Q: What does r2SCAN+rVV10 give for HgSrK2Sb2 (#26)?
A: The density is 5.12 g/cm³, the energy above competing phases is -5 meV/atom and the cohesive energy is 2.42 eV/atom.

Task: estimate the r²SCAN result for thorium dodecaboride (ThB12) (#225).
Answer: density 5.48 g/cm³, energy above competing phases 27 meV/atom, cohesive energy 6.43 eV/atom and states at Fermi level 0.12 per eV per atom

Task: estimate the r²SCAN result for Mo4ZrZn2N8 (#10).
Answer: density 7.57 g/cm³, energy above competing phases -20 meV/atom, cohesive energy 5.35 eV/atom and states at Fermi level 0.03 per eV per atom

Task: estimate the r2SCAN+U result for cubic strontium manganite.
Answer: density 5.78 g/cm³ and energy above competing phases 40 meV/atom

Task: estimate the r2SCAN+rVV10 result for Ta5Sb3As (#8).
Answer: density 12.35 g/cm³, energy above competing phases 3 meV/atom, cohesive energy 6.22 eV/atom and states at Fermi level 0.35 per eV per atom

Q: What does r²SCAN give for Zn4Si10O23F2 (#18)?
A: The density is 2.86 g/cm³, the energy above competing phases is 30 meV/atom and the cohesive energy is 5.82 eV/atom.

Measurements on CdPo (F-43m) find a density of 7.2 g/cm³ (sphalerite).
Q: What does r2SCAN+rVV10 give for cadmium polonide (CdPo) (#216)?
A: The density is 7.08 g/cm³, the energy above competing phases is -179 meV/atom, the cohesive energy is 2.19 eV/atom and the states at Fermi level is 0.00 per eV per atom.

Task: estimate the r2SCAN+rVV10 result for potassium pentaselenide (K2Se5) (#12).
Answer: density 3.99 g/cm³, energy above competing phases -13 meV/atom and cohesive energy 2.89 eV/atom